Pd2AgB in R3m was studied in r2SCAN meta-GGA, where its DOS within ~0.4 eV of E_F equals 0.222 states/eV per atom.
Within HSE06 hybrid DFT, trigonal Cu1 Ga2 Ni3 Zr2(112̄0) surface in P3m1 (film 4.1 angstroms in thickness) is found to have a work function Φ of 4.25 eV.
Within r2SCAN meta-GGA, a neutral Pd-on-Al antisite (10-fold site) in monoclinic Al8 Pd4 Sr1 in C2/m (periodic cell with 26 atoms) is found to have a DOS within ~0.4 eV of E_F of 0.329 states/eV per atom.
Within HSE06 hybrid DFT, monoclinic Cd5 Hg1 Te6(1 0 0) surface in C2 (film 20.7 angstroms in thickness) is found to have a calculated smallest valence-to-conduction band gap at the same k-point of 1.558 eV.